First-principles data

According to optB88-vdW//rev-vdW-DF2, the reaction MoCl3* → MoCl2* + Cl* on Mo/Si-terminated tetragonal MoSi2(110) (remark: this method puts whole depositions too far uphill) has a reaction energy at infinite separation of the adsorbed species of -0.03 eV.

At the DFT-r2SCAN level, O_i in a-In-Ga-O (In:Ga = 3:1) (site optimized at q = 0 to a peroxide unit, with In neighbors 2.13, 2.32 and 2.38 Å from one O and 2.14 and 2.15 Å from the other) (remark: a learned potential made the glass; not checked against measurements, and a related check on crystals missed; a single hole may be bound too weakly; one site in one model; includes a lasting rearrangement of the glass) shows an effective Hubbard correlation energy U of the defect of -0.02 eV.

At the r2SCAN+rVV10 with HSE06 band edges level, a P-on-W substitution in 2H-Se2W (remark: a less sure level; such peaks were too low in GaN; this method missed its lab check on levels) shows a vertical emission energy for radiative electron capture by the 0 state of 0.93 eV.

According to HSE06 + Boltzmann transport with a constant mean free path, Os2Zr (P63/mmc, #194) (r2SCAN lattice parameters and atomic positions) (remark: not checked against measurements) has an orbital magnetoresistance with the field perpendicular to the current (three-axis average, field × mean free path = 100 T nm) of 2.5 %, an orbital magnetoresistance with the field perpendicular to the current (three-axis average, field × mean free path = 1000 T nm) of 71 %, a longitudinal orbital MR (three-axis average, field × mean free path = 100 T nm) of 1.4 % and a longitudinal orbital MR (three-axis average, field × mean free path = 1000 T nm) of 30 %.

At the transition-state theory on HSE06-D3(BJ)//r2SCAN+rVV10 level, the etch step (*Si)Si(OH)3 + HF(g) → *SiH + SiF(OH)3(g) (HF breaking the last Si-Si back bond; once the site has reacted with 2 H2O) on (2×1)-reconstructed Si(100) carrying one H on every dimer atom (1.18 nm² surface cell) (remark: r2SCAN+rVV10 missed its lab check on barriers) shows a log10 r (r in s⁻¹ per free site) from the gas phase at 1 Torr, 25 °C of -17.4, a log10 r (r in s⁻¹ per free site) from the gas phase at 1 Torr, 250 °C of -8.8, a log10 r (r in s⁻¹ per free site) from the gas phase at 1 Torr, 600 °C of -4.1, a log10(k/s⁻¹) from the adsorbed state at 25 °C of -13.9, a log10(k/s⁻¹) from the adsorbed state at 250 °C of -2.5 and a log10(k/s⁻¹) from the adsorbed state at 600 °C of 3.6.

According to r2SCAN with semicore states, an O atom (bonded to 2 In, 1 Ga and 1 Zn at 1.91 to 2.44 Å) in non-crystalline InGaZnO4 (defect-free, melt-quenched sample 7) (remark: such values missed their lab check; a learned potential made the glass) has an electric quadrupole coupling constant C_Q of the O-17 nucleus of -3.54 MHz.

At the CCSD(T)//ωB97X-D3(BJ) level, the gas-phase dissociative electron attachment e⁻ + SiHFBrI → SiFBrI⁻ + H (remark: not checked against measurements) shows a reaction threshold energy from thermochemistry at 0 K of 0.78 eV.

At the r2SCAN+rVV10 level, a neutral P atom on Ge's site in clean Ge(001)-2×1, strained by −3.0% in its plane (1.20 nm² cell) (remark: this method missed its lab check) shows an energy change on moving the atom from the ninth layer to the top layer of -1.16 eV, a segregation energy to the 2nd atomic layer from the 9th (negative = energetically favored) of -0.58 eV, a segregation energy from layer 9 to layer 3 (between dimer rows), negative if favorable of -0.18 eV, a third-layer segregation energy under a dimer row, referenced to the ninth layer, negative if favourable of -0.64 eV, a ΔE(9→4) between dimer rows, negative when favorable of -0.18 eV and an E_seg, 9th → 4th layer, under a dimer row (negative if favorable) of -0.54 eV.

At the RPBE//rev-vdW-DF2 level, the dissociation step *Al(CH3)3 → *Al(CH3)2 + *CH3 on the (111) facet of Cu (remark: this method puts whole depositions too far uphill) shows a reaction energy at infinite separation of the adsorbed species of 0.05 eV.

According to ωB97X-D3(BJ), gaseous BeI⁻ (singlet, anion of: beryllium monoiodide) has a R_Be–I of 2.466 Å.

According to DFT-r2SCAN, the Σ29 (520)[001] symmetric tilt grain boundary in CsCl-type RuAl (remark: a lower structure may exist) has a r_void,max (void center to nearest nucleus) of 2.15 Å.

At the r2SCAN+rVV10//rev-vdW-DF2 level, the dissociation step C2(a) → 2 C(a) on Mo3Si(110) with an outermost Si layer (remark: the same calculation in rev-vdW-DF2 missed its lab check) shows a reaction barrier measured from the adsorbed reactant of 1.89 eV.

According to r2SCAN+rVV10, HCl-dosed hydroxylated m-HfO2(001), 7.6 bridging OH/nm² before dosing and 5.7 HCl/nm² adsorbed (1.05 nm² surface cell) (remark: a rebuilt layer, which a real surface needn't reach) has a number of broken back bonds per cell of 2.

At the rev-vdW-DF2 level, the reaction Ru(Cp)* + H* → Ru* + CpH* on Ru(0001) (remark: this method puts whole depositions too far uphill) shows a reaction energy at infinite separation of the adsorbed species of 0.64 eV.

At the rev-vdW-DF2 level, CCCCC(ads) → CCC(ads) + C2(ads) on mixed-terminated (Co/Si) CoSi(100) shows a transition-state C–C bond length for the bond being broken of 2.13 Å, a TS imaginary mode frequency with a frozen slab (absolute value) of 361 1/cm, a q_Bader(ads) at the TS of -3.82 e and a ZPVE correction to the forward barrier height of -0.07 eV.

According to rev-vdW-DF2 on r2SCAN+rVV10 geometries, one Ar atom in glassy Al2O3 (at the migration bottleneck of one model cell, inside a ring containing 5 Al and 5 O, centre 1.9 Å from the nearest atom of the guest-free glass, minimum guest–host distance 2.46 Å (Ar–Al)) (remark: not checked against measurements; a learned potential made the glass; bonds of the glass change) has a permeation barrier (highest point on the lowest-barrier path through the glass, relative to the free gas) of 4.68 eV and an ETS − E_min for diffusion (TS: highest point of the easiest path through the glass, min: lowest-energy site) of 3.49 eV.

At the DFT-PBEsol level, AsGa (F-43m, #216) (pulled along [111] under a steady isostatic pressure of 8 GPa, otherwise free to deform, stress and strain zeroed after pressurization) shows a tensile Cauchy stress σ at a strain of 1% of 1.52 GPa, a tensile Cauchy stress σ at a strain of 2.5% of 3.82 GPa, a tensile Cauchy stress σ at a strain of 5% of 7.57 GPa, a tensile Cauchy stress σ at a strain of 7.5% of 11.1 GPa, a tensile Cauchy stress σ at a strain of 10% of 14.3 GPa and a tensile Cauchy stress σ at a strain of 12.5% of 17.1 GPa.

At the rev-vdW-DF2 level, SiCl2OCH(CH3)2 adsorbed on the (131) surface of C54-phase TiSi2 with mixed Si/Ti termination (lattice parameters a < b < c) (remark: some starts fell apart, so it may be short-lived) shows a Bader net charge Q_ads of -0.76 e, a work function shift on adsorption at 1 adsorbate per 1.11 nm² of -0.12 eV and an ω_max of the adsorbate (harmonic) of 3023 1/cm.

At the transition-state theory on optB88-vdW//r2SCAN+rVV10 level, the reaction Mo(NMe2)4 → Mo(NMe2)3* + NMe2* (with further changes of bonds; Mo(NMe2)4 = tetrakis(dimethylamido)molybdenum) on model of the native oxide film on cobalt, wurtzite CoO(0001) with bridging OH at a surface density of 5.7 nm⁻² (lateral cell area 1.40 nm², under 10 Pa of gas) (remark: r2SCAN+rVV10 missed its lab check on sticking probabilities; an electron probably moves on adsorption; includes a rearrangement of the surface; this method nearly closes the oxide's gap; with estimated vibrations) shows a log10 of the forward rate constant from the adsorbed state (s⁻¹) at 250 °C of 7.7.

According to a mean-field microkinetic model on RPBE//rev-vdW-DF2 (worse than guessing on published processes), the thermal ALD cycle Rh(CH2CHCH2)(CO)2 / purge / HCHO / purge for Rh on Rh(111) (doses: 10 Pa for 2 s then 100 Pa for 10 s, with 5 s purges) (remark: this model missed its lab check; the model has no sink for the precursor's carbon, so any that stays limits growth; unlimited, CVD-like growth from an endless supply of gas, with solid C favoured) has a net Rh atom uptake per ALD cycle at 200 °C of 1.2 atoms/nm², a net Rh atom uptake per ALD cycle at 300 °C of 66 atoms/nm² and a net Rh atom uptake per ALD cycle at 400 °C of 360 atoms/nm².

At the r2SCAN+rVV10 level, Sb_3 cluster on monolayer WS2 (no chemical reaction with the support) (remark: this method missed its lab check; a much lower form may have been missed; the heaped form may be barely stable, or a saddle) shows an energy of the heaped or upright form less the flat-lying form of 1.33 eV.

According to PBEsol (partly with r2SCAN force constants) + T-matrix and Boltzmann transport, a P-on-Si substitution in beta-N4Si3 (orientationally averaged, 1×10²⁰ cm⁻³ defects in the -1 charge state, P displaced on relaxation into an interstitial–vacancy-like pair, without phonon–carrier scattering) (remark: the same calculation in r2SCAN missed its lab check on dopants that give free carriers; this method makes the pure crystal's conductivity far too high) has a lattice thermal conductivity κL at 300 K in the mass-only approximation for defect scattering of 162 W/m-K.

At the r2SCAN on r2SCAN+rVV10 geometries level, a surface Mo atom (bonded to O and 10 Mo, and to Cl of the adsorbate; 1.1 Å below the adsorbate-free surface's top heavy atom; one of 2 alike) beside intact adsorbed TaCl5 on Mo(110), with half a layer of O in threefold hollows (2×1) (coverage 0.89 per nm²) (remark: at best metastable, as a reacted form is lower) shows a Q_Bader of Mo (ground state) of 0.50 e and an atoms-in-molecules (AIM) charge on Mo with the core vacancy present and its charge counted of 0.06 e.

At the ωB97M-V/SMD//B3LYP-D4 level, the aqueous cleavage of the Si-O bond of Si(OH)F2-OSiH3 (a cluster model of SiO2) by H2PO4⁻ (3 further explicit waters, etchant at 1 mol/L, an alternative to the lowest path found, associative path) (remark: this method missed its lab check) shows a ΔG‡(25 °C, largest rise from reactants or any earlier minimum) of 41.0 kJ/mol.